Formula & Space group & Functional & Remark & Magnetic moment per atom [μB/atom] \\
\hline
RbCl$_3$ (rubidium chloride) & Pa-3 & r²SCAN & - & 0.00 \\
In$_3$SbSeS$_2$ & Pmm2 & r²SCAN+rVV10 & - & 0.00 \\
EuTiN$_2$ (europium titanium nitride) & R-3m & r²SCAN & - & 0.00 \\
Cr3N2 & I4/mmm & r²SCAN & - & 0.41 \\
Gd7Lu2O3N7 & R3m & r²SCAN & the magnetic order is undecided & 2.58 \\
Se$_3$Br$_2$ & C2/m & r²SCAN+D4 & - & 0.00 \\
Ti$_2$WO$_7$ (titanium tungsten oxide) & P2$_1$/m & r²SCAN+rVV10 & - & 0.00 \\
TlCu(CO3)(OH) & P63/m & r²SCAN+rVV10 & the magnetic order is undecided & 0.12 \\